First-principles data

At the DFT-PBEsol level, tetragonal silicon disulfide (space group No. 122) shows an elastic stiffness c44 of 32.52 GPa, a Poisson's ratio ν<sub>H</sub> in the Hill approximation of 0.212, a polycrystalline longitudinal sound velocity of 4.743 km/s, a polycrystalline transverse sound velocity of 2.867 km/s and a θ<sub>D</sub>^el of 338.5 K. According to PET-OMat-S (machine-learned potential), Zn2GeSiAs4 (space group I-42m) has an elastic stiffness c44 of 53.01 GPa, a Poisson's ratio ν<sub>H</sub> in the Hill approximation of 0.243, a polycrystalline longitudinal sound velocity of 4.852 km/s, a polycrystalline transverse sound velocity of 2.827 km/s and a θ<sub>D</sub>^el of 328.8 K. At the MACE-MPA-0 (machine-learned potential) level, Ca2Zn3Si (space group R-3m) shows an elastic stiffness c44 of 36.79 GPa, a Poisson's ratio ν<sub>H</sub> in the Hill approximation of 0.262, a polycrystalline longitudinal sound velocity of 5.001 km/s, a polycrystalline transverse sound velocity of 2.842 km/s and a θ<sub>D</sub>^el of 350.7 K. At the MACE-MPA-0 (machine-learned potential) level, MnFe<sub>2</sub>Ni (space group No. 166) shows an elastic stiffness c44 of 60.98 GPa, a Poisson's ratio ν<sub>H</sub> in the Hill approximation of 0.306, a polycrystalline longitudinal sound velocity of 5.430 km/s, a polycrystalline transverse sound velocity of 2.868 km/s and a θ<sub>D</sub>^el of 426.6 K.